First-principles data

Calculations on the (110) surface of chalcopyrite CdGeAs2 (I-42d) (12.6 Å film) with r2SCAN+D3(BJ)-ATM yield a surface energy σ of 0.69 J/m2.

Calculations on the (001) surface of GeO2 (Pa-3) (9.5 Å film) with r2SCAN (remark: doubtful: it includes the strain energy of another functional's geometry) yield a surface energy σ of 1.19 J/m2.

Calculations on monoclinic O$_2$Zr(001) (slab thickness = 7.8 Å) with rigid-ion Morse (force field) yield a surface energy σ of 2.51 J/m2. Experimentally, O2Zr (monoclinic, P21/c) has a mean surface energy of 2.9 J/m² (surface enthalpy, hydrated surface, averaged over facets, calorimetry on nanoparticles).

Calculations on the (010) surface of Ni2SiGe (Pmc21) (11.3 Å film) with PBE yield a surface energy σ of 1.93 J/m2.

With PBE, we obtain for rhombohedral ordered Ta$_{0.5}$Nb$_{0.5}$C(010) (#166) (slab thickness = 7.9 Å) (remark: doubtful: it includes the strain energy of another functional's geometry) a surface energy σ of 3.32 J/m2.

With PBEsol, we obtain for 2H-AlN(10$\bar{1}$0) (slab thickness = 13.5 Å) a surface energy σ of 2.33 J/m2.

Calculations on orthorhombic CoSiV(010) (#62) (slab thickness = 5.3 Å) with PBE yield a surface energy σ of 3.01 J/m2.

Calculations on the (010) surface of Mo3Al (Immm) (4.4 Å film) with r2SCAN+rVV10 (remark: doubtful: it includes the strain energy of another functional's geometry) yield a surface energy σ of 2.79 J/m2.